Calculated properties

formula & space group & case & theory & result \\
\hline
H$_{2}$P$_{2}$ZrO$_{6}$ & P$\bar{3}$ & 2D sheet, 1L nanosheet & HSE06+D3 & IP 7.77 eV \\
ZnSr$_{2}$SbP & Ima2 & - & AM05 & conduction-band effective mass 0.71 m_e \\